{"formula": "interstitial F in a stack of amorphous HfO2 between TiN(001) electrodes", "case": "2.2 Å inside the electrode from interface 1, 8.6×10¹³ per cm²", "xc": "PBEsol", "remark": "one site in one model; the defect moves or rebonds away from this site; only metastable here; another form of the defect shifts it differently; only its sign was checked against measurements", "change in electron barrier height, ΔΦ_B,n (positive = higher EWF) [eV]": 0.00}